DFT results

crystal & case & functional & remark & hafnium 4f7/2 photoemission binding-energy shift ΔE$_b$, referenced to Hf bound to 4 N in tetrakis(ethylmethylamino)hafnium gas [eV] \\
\hline
hydroxylated monoclinic HfO2(-111), with 2.3 terminal OH, 2.3 bridging OH and 2.3 H2O per nm² & Hf atom (in C12H33HfN4; bonded to 4 N, and to 2 O of the surface) of reacted Hf(NEtMe)4 (turned into C12H33HfN4 (with H from the slab, on Hf and O)), coverage 0.76 per nm² & HSE06 ΔSCF on r²SCAN+rVV10 geometries & not checked against measurements; other products may be lower; less sure for a transition metal in a compound & 0.64 \\